Calculated properties

HfTe (space group I41md, tetragonal) by PBEsol -> relative total energy (P-6m2 phase taken as zero) 24.97 meV per atom